Q: What does r2SCAN on r2SCAN+rVV10 geometries give for a free-standing (001) film of 6 cation layers cut from polar orthorhombic (Pca21) ZrO2 (polar axis c, with 2 HCl taken up on each face per 27 Å² cell, faces named by its polarization as cut) (remark: not checked against measurements; the film left that phase as it relaxed, and what it became depends on the search; sensitive to the arrangement of H)?
A: The E_vac(P+ face) − E_vac(P− face) is -0.01 eV.

Q: What does LDA on r2SCAN+rVV10 geometries give for a free-standing (001) slab of polar orthorhombic (Pca21) HfO2 with 6 cation layers (c as the polar axis, each termination takes up 2 HF per cell of area 26 Å², terminations named for their as-cleaved polarity) (remark: not checked against measurements; the film left that phase as it relaxed, and what it became depends on the search; sensitive to the arrangement of H)?
A: The E_vac(P+ face) − E_vac(P− face) is 0.35 eV.

Q: What does r2SCAN+rVV10 give for a free-standing (111) slab of polar orthorhombic (Pca21) Hf0.5Zr0.5O2 with 8 cation layers (spontaneous polarization along c, Hf/Zr/Hf/Zr plane sequence, 4 H2O/45 Å² adsorbed on each face, 1 H⁺/45 Å² shifted from the + face to the − face) (remark: not checked against measurements; some molecules are loosely bound and turn easily; sensitive to the arrangement of H)?
A: The E_vac(P+ face) − E_vac(P− face) is 1.26 eV and the ΔIP vs. bare film (bulk VBM reference, mean of both surfaces) is -1.57 eV.

Task: estimate the PBEsol on r2SCAN+rVV10 geometries result for a freestanding GaN thin film with (0001) orientation and 2 cation layers derived from the wurtzite structure (P63mc) ((2×2) surface cell of 35 Å², F⁻ added to the positive face and H⁺ to the negative face, 3 of each) (remark: not checked against measurements; sensitive to the arrangement of H).
Answer: E_vac(P+ face) − E_vac(P− face) 2.97 eV

Q: What does r2SCAN on r2SCAN+rVV10 geometries give for a free-standing (0001) film of 7 cation layers cut from wurtzite (P63mc) AlN (2×2 cell, with 3 × (OH⁻ added on the positive face and H⁺ added on the negative face) per 33 Å² cell) (remark: not checked against measurements; sensitive to the arrangement of H)?
A: The E_vac(P+ face) − E_vac(P− face) is 1.88 eV.